Relaxed structures from a DFT study of Re on Ga's site in Ga2O3 (C2/m)

They can include metastable forms and reference structures, such as a clean host or a free molecule. Learned potentials proposed many of the starting structures, and made any amorphous part.

A periodic cell (Ga67O102Re, charge +2, net moment 2 μB), relaxed in HSE06:
170
Lattice="-3.3507 -4.5598 -11.2842 -1.3888 -12.1593 5.641 -10.8679 6.0797 -5.6454" pbc="T T T"
Ga -13.526 1.516 -15.268
O -13.063 -4.559 -13.492
O -13.072 -1.517 -13.495
O -13.054 1.526 -13.496
Ga -10.165 -0.008 -12.95
Ga -10.168 -3.041 -12.948
O -9.185 -4.564 -12.654
O -9.174 -1.522 -12.658
Ga -13.409 -6.075 -12.338
Ga -13.389 -3.041 -12.338
Ga -13.384 0.005 -12.34
O -11.504 0.008 -11.654
O -11.516 -6.082 -11.645
O -5.391 -4.569 -11.65
O -11.509 -3.038 -11.65
O -13.577 -7.602 -10.923
O -7.439 -6.088 -10.943
O -13.564 -4.561 -10.93
O -7.436 -3.047 -10.933
O -13.557 -1.516 -10.933
Ga -11.7 -7.591 -10.258
Ga -5.55 -6.085 -10.258
Ga -11.683 -4.546 -10.253
Ga -11.683 -10.64 -10.245
Ga -5.558 -3.059 -10.235
Ga -11.676 -1.518 -10.241
Ga -11.685 1.515 -10.235
O -9.781 -7.59 -9.89
O -3.646 -6.086 -9.908
O -9.77 -4.546 -9.904
O -9.768 -1.516 -9.915
O -9.763 1.517 -9.931
Ga -8.8 -9.113 -9.731
Ga -8.791 -6.064 -9.691
Ga -8.774 -3.028 -9.637
Ga -8.788 -0.003 -9.607
O -12.008 -12.151 -9.082
O -12.001 -9.106 -9.078
O -5.923 -7.607 -9.094
O -12.022 -6.076 -9.092
O -5.92 -4.581 -9.079
O -12.024 -3.037 -9.083
O -5.904 -1.541 -9.075
O -12.017 0.001 -9.082
O -12.009 3.039 -9.084
O -8.32 -12.173 -7.85
O -8.4 -9.051 -7.853
O -8.375 -6.081 -7.864
O -8.311 -3.017 -7.859
O -8.312 0.015 -7.844
Ga -5.356 -7.597 -7.365
Ga -5.439 -13.679 -7.307
Ga -5.435 -10.642 -7.314
Ga -11.619 -9.153 -7.307
Ga -11.622 -6.023 -7.327
Ga -5.448 -4.567 -7.309
Ga -11.57 -3.019 -7.31
Ga -5.449 -1.529 -7.3
Ga -11.559 0.009 -7.307
Ga -11.558 3.045 -7.307
O -4.456 -12.157 -7.013
O -10.559 -10.627 -7.025
O -4.445 -9.126 -7.006
O -10.573 -7.58 -7.013
O -4.441 -6.072 -7.006
O -10.574 -4.551 -7.023
O -4.467 -3.052 -7.008
O -10.57 -1.512 -7.017
O -10.566 1.527 -7.022
O -10.567 4.565 -7.029
Ga -8.655 -13.72 -6.702
Re -8.675 -7.621 -6.672
Ga -8.679 -4.477 -6.698
Ga -2.554 -3.041 -6.693
Ga -8.665 -1.491 -6.69
Ga -8.661 1.529 -6.679
Ga -8.682 -10.753 -6.635
O -6.807 -7.62 -6.097
O -6.781 -13.677 -6.006
O -6.804 -10.603 -6.025
O -12.909 -9.112 -6.005
O -12.909 -6.089 -6.012
O -6.811 -4.616 -6.008
O -6.787 -1.531 -6
O -6.779 1.523 -5.999
O -8.828 -12.169 -5.265
O -8.843 -9.12 -5.291
O -8.867 -6.15 -5.32
O -2.693 -4.556 -5.287
O -8.834 -3.05 -5.281
O -2.71 -1.525 -5.284
O -8.829 0.004 -5.279
O -8.822 3.049 -5.283
Ga -6.937 -12.198 -4.578
Ga -6.897 -9.174 -4.552
Ga -13.092 -7.6 -4.594
Ga -6.952 -3.013 -4.587
Ga -6.948 0.011 -4.587
Ga -6.933 3.042 -4.594
Ga -6.892 -6.028 -4.544
O -5.041 -15.208 -4.271
O -5.036 -12.16 -4.277
O -5.014 -9.125 -4.286
O -11.157 -7.605 -4.31
O -5.013 -6.086 -4.287
O -11.152 -4.559 -4.292
O -5.046 -3.053 -4.274
O -11.165 -1.514 -4.271
O -5.039 -0.003 -4.277
O -11.16 1.523 -4.268
Ga -4.055 -13.687 -3.982
Ga -4.027 -10.652 -3.983
Ga -4.016 -7.607 -3.988
Ga -4.028 -4.556 -3.993
Ga -10.181 -3.032 -3.974
Ga -4.059 -1.525 -3.995
Ga -10.171 0.002 -3.981
Ga -10.162 3.04 -3.989
Ga -10.206 -9.124 -3.947
Ga -10.216 -6.082 -3.947
O -7.259 -7.595 -3.49
O -7.292 -10.66 -3.437
O -7.31 -4.549 -3.436
O -7.294 -1.513 -3.434
O -7.284 1.529 -3.434
O -3.591 -13.685 -2.209
O -3.579 -10.65 -2.209
O -9.691 -9.109 -2.205
O -3.582 -7.608 -2.213
O -9.697 -6.078 -2.205
O -3.581 -4.568 -2.22
O -9.715 -3.04 -2.204
O -3.582 -1.528 -2.225
O -3.573 1.503 -2.221
Ga -6.831 -10.648 -1.652
Ga -6.83 -7.6 -1.678
Ga -6.834 -4.554 -1.659
Ga -6.828 -1.518 -1.664
O -5.847 -12.169 -1.38
O -5.843 -9.121 -1.406
O -5.844 -6.078 -1.395
O -11.966 -4.56 -1.383
O -5.84 -3.042 -1.367
Ga -3.941 -12.166 -1.051
Ga -3.927 -9.127 -1.055
Ga -3.921 -6.091 -1.07
Ga -3.916 -3.043 -1.081
Ga -3.922 -0.012 -1.069
Ga -10.051 -7.594 -1.033
Ga -10.063 -4.554 -1.042
O -2.039 -9.122 -0.366
O -8.158 -7.591 -0.37
O -2.037 -6.077 -0.367
O -8.164 -4.557 -0.353
O -2.037 -3.042 -0.371
O -4.091 -7.598 0.348
O -4.084 -4.56 0.334
O -4.092 -10.645 0.351
O -10.217 -6.075 0.363
Ga -2.211 -10.631 1.045
Ga -2.207 -7.596 1.043
Ga -2.19 -4.566 1.023
O -6.411 -9.121 1.362
O -6.41 -6.08 1.39
Ga -5.433 -10.647 1.649
Ga -5.42 -7.609 1.652
O -2.528 -12.157 2.198
O -2.546 -9.115 2.201
O -2.573 -6.066 2.203
Ga -2.088 -12.158 3.979

A periodic cell (Ga67O102Re, charge +1, net moment 3 μB), relaxed in HSE06:
170
Lattice="-3.3507 -4.5598 -11.2842 -1.3888 -12.1593 5.641 -10.8679 6.0797 -5.6454" pbc="T T T"
Ga -13.523 1.518 -15.266
O -13.06 -4.562 -13.495
O -13.068 -1.519 -13.494
O -13.057 1.524 -13.494
Ga -10.172 -3.046 -12.95
Ga -10.174 -0.012 -12.951
O -9.186 -4.566 -12.657
O -9.182 -1.527 -12.661
Ga -13.406 -6.079 -12.338
Ga -13.393 -3.042 -12.338
Ga -13.392 0.003 -12.337
O -11.515 -6.084 -11.65
O -11.512 -3.041 -11.651
O -11.512 0.001 -11.652
O -5.391 -4.565 -11.646
O -13.575 -7.602 -10.928
O -7.441 -6.083 -10.929
O -13.565 -4.561 -10.932
O -7.439 -3.044 -10.928
O -13.561 -1.519 -10.93
Ga -11.692 -7.599 -10.25
Ga -11.684 -4.552 -10.252
Ga -11.687 -10.648 -10.249
Ga -5.552 -6.082 -10.243
Ga -5.554 -3.049 -10.237
Ga -11.679 -1.517 -10.241
Ga -11.683 1.519 -10.24
O -9.775 -7.601 -9.897
O -3.644 -6.082 -9.909
O -9.773 -4.551 -9.912
O -9.768 -1.515 -9.918
O -9.766 1.52 -9.924
Ga -8.796 -9.13 -9.663
Ga -8.795 -6.072 -9.664
Ga -8.78 -3.031 -9.634
Ga -8.782 0.001 -9.622
O -12.022 -12.163 -9.084
O -12.032 -9.126 -9.098
O -5.91 -7.601 -9.079
O -12.033 -6.073 -9.098
O -5.907 -4.568 -9.078
O -12.023 -3.037 -9.085
O -5.899 -1.527 -9.081
O -12.022 0.003 -9.083
O -12.01 3.042 -9.085
O -8.321 -12.184 -7.859
O -8.359 -9.146 -7.856
O -8.361 -6.053 -7.857
O -8.322 -3.016 -7.857
O -8.32 0.013 -7.851
Ga -5.437 -13.68 -7.307
Ga -5.435 -10.642 -7.307
Ga -11.611 -9.151 -7.326
Ga -5.382 -7.6 -7.33
Ga -11.613 -6.049 -7.325
Ga -5.439 -4.56 -7.306
Ga -11.571 -3.029 -7.309
Ga -5.443 -1.523 -7.306
Ga -11.567 0.005 -7.307
Ga -11.567 3.042 -7.305
O -10.629 -7.6 -7.065
O -4.451 -12.16 -7.015
O -10.577 -10.641 -7.021
O -4.44 -9.128 -7.011
O -4.44 -6.071 -7.011
O -10.582 -4.557 -7.021
O -4.456 -3.042 -7.014
O -10.577 -1.514 -7.019
O -10.576 1.524 -7.02
O -10.575 4.561 -7.026
Ga -8.661 -13.706 -6.697
Ga -8.671 -10.712 -6.688
Ga -8.676 -4.489 -6.688
Ga -2.546 -3.04 -6.689
Ga -8.668 -1.495 -6.693
Ga -8.667 1.526 -6.685
Re -8.676 -7.6 -6.642
O -6.779 -13.68 -6.007
O -6.787 -10.627 -6.009
O -12.912 -9.12 -6.008
O -6.75 -7.599 -6.024
O -12.914 -6.079 -6.007
O -6.79 -4.574 -6.009
O -6.783 -1.522 -6.006
O -6.781 1.52 -6.003
O -8.828 -12.161 -5.283
O -8.83 -9.125 -5.274
O -8.833 -6.074 -5.275
O -2.697 -4.557 -5.282
O -8.833 -3.038 -5.282
O -2.705 -1.521 -5.28
O -8.832 0.003 -5.283
O -8.829 3.042 -5.283
Ga -6.937 -12.177 -4.594
Ga -6.9 -9.153 -4.56
Ga -13.078 -7.598 -4.601
Ga -6.901 -6.05 -4.562
Ga -6.94 -3.026 -4.596
Ga -6.945 0.003 -4.595
Ga -6.942 3.036 -4.596
O -5.035 -15.204 -4.27
O -5.03 -12.161 -4.272
O -5.009 -9.125 -4.272
O -11.148 -7.597 -4.308
O -5.011 -6.081 -4.272
O -11.159 -4.553 -4.282
O -5.032 -3.045 -4.272
O -11.163 -1.514 -4.274
O -5.035 -0.004 -4.273
O -11.162 1.523 -4.27
Ga -4.046 -13.685 -3.981
Ga -4.026 -10.651 -3.98
Ga -10.195 -9.121 -3.958
Ga -4.02 -7.603 -3.98
Ga -10.199 -6.07 -3.958
Ga -4.029 -4.555 -3.981
Ga -10.177 -3.031 -3.979
Ga -4.047 -1.522 -3.984
Ga -10.173 0.003 -3.983
Ga -10.168 3.04 -3.985
O -7.267 -7.601 -3.458
O -7.285 -10.652 -3.435
O -7.286 -4.55 -3.436
O -7.287 -1.519 -3.44
O -7.286 1.519 -3.438
O -3.585 -13.681 -2.206
O -3.578 -10.646 -2.204
O -9.706 -9.113 -2.204
O -3.579 -7.603 -2.206
O -9.708 -6.079 -2.205
O -3.58 -4.562 -2.207
O -9.714 -3.04 -2.208
O -3.581 -1.526 -2.212
O -3.578 1.506 -2.213
Ga -6.828 -10.644 -1.654
Ga -6.828 -7.6 -1.667
Ga -6.827 -4.556 -1.659
Ga -6.828 -1.521 -1.667
O -5.842 -12.164 -1.376
O -5.839 -9.121 -1.389
O -5.839 -6.079 -1.385
O -11.967 -4.561 -1.38
O -5.838 -3.04 -1.367
Ga -3.926 -9.123 -1.05
Ga -3.924 -6.084 -1.054
Ga -3.923 -3.043 -1.058
Ga -3.923 -0.009 -1.057
Ga -3.936 -12.163 -1.046
Ga -10.058 -7.597 -1.039
Ga -10.059 -4.556 -1.046
O -2.04 -9.12 -0.364
O -8.166 -7.599 -0.369
O -2.04 -6.077 -0.362
O -8.167 -4.56 -0.364
O -2.04 -3.04 -0.362
O -4.094 -10.641 0.358
O -4.091 -7.6 0.355
O -10.223 -6.084 0.356
O -4.092 -4.561 0.355
Ga -2.21 -10.634 1.046
Ga -2.206 -7.597 1.046
Ga -2.202 -4.563 1.04
O -6.42 -9.127 1.363
O -6.422 -6.091 1.369
Ga -5.431 -7.612 1.649
Ga -5.434 -10.646 1.656
O -2.531 -12.159 2.201
O -2.545 -9.117 2.203
O -2.555 -6.075 2.206
Ga -2.089 -12.159 3.98
